compound  space group  theory  result
Ba2HfS4  I4/mmm  r2SCAN+rVV10  VB1–VB2 splitting at the VBM 0.16 eV; minimum interband spacing to the next-higher band over near-edge electron states 0.93 eV; smallest separation ΔE_min to the next band for near-edge hole states 0.08 eV; heavier-carrier mean m* 1.02 m₀
Pb3SnS3I2  P3m1  r2SCAN+rVV10  VB1–VB2 splitting at the VBM 0.80 eV; minimum interband spacing to the next-higher band over near-edge electron states 0.82 eV; smallest separation ΔE_min to the next band for near-edge hole states 0.58 eV
FeSnSe2  Pmmn  r²SCAN  VB1–VB2 splitting at the VBM 0.61 eV; minimum interband spacing to the next-higher band over near-edge electron states 0.15 eV; smallest separation ΔE_min to the next band for near-edge hole states 0.35 eV